First-principles data

SnHf4Te5 (C2/m) | r2SCAN+rVV10 | Fermi-level density of states g(EF) in the presence of SOC 0.39 per eV per atom
ZrRhIrPt (Pmmm) | r2SCAN meta-GGA | Fermi-level density of states g(EF) in the presence of SOC 0.49 per eV per atom | SOC-corrected cohesive energy 6.49 eV/atom
RhVTa (P4mm) | r2SCAN meta-GGA | Fermi-level density of states g(EF) in the presence of SOC 0.62 per eV per atom | SOC-corrected cohesive energy 6.16 eV/atom
Y2Ni3AuGa4 (P-4m2) | r2SCAN meta-GGA | Fermi-level density of states g(EF) in the presence of SOC 0.54 per eV per atom
Ga3Au4PdLa2 (P-4m2) | r2SCAN meta-GGA | Fermi-level density of states g(EF) in the presence of SOC 0.53 per eV per atom
GaZn5Pt6 (Immm) | r2SCAN meta-GGA | Fermi-level density of states g(EF) in the presence of SOC 0.18 per eV per atom
NpTe2 (P4/nmm) | r2SCAN+rVV10 | Fermi-level density of states g(EF) in the presence of SOC 0.21 per eV per atom
Pt3PdCa2Ge4 (P-4m2) | r2SCAN meta-GGA | Fermi-level density of states g(EF) in the presence of SOC 0.42 per eV per atom
IrRh5V6 (C2/m) | r2SCAN meta-GGA | Fermi-level density of states g(EF) in the presence of SOC 0.52 per eV per atom | SOC-corrected cohesive energy 5.49 eV/atom
AuAg3Sc4 (P4/mmm) | r2SCAN meta-GGA | Fermi-level density of states g(EF) in the presence of SOC 0.68 per eV per atom
Pu3YN4 (Cmmm) | r2SCAN meta-GGA | Fermi-level density of states g(EF) in the presence of SOC 0.56 per eV per atom
Mg7InSn2 (I4/mmm) | r2SCAN meta-GGA | Fermi-level density of states g(EF) in the presence of SOC 0.18 per eV per atom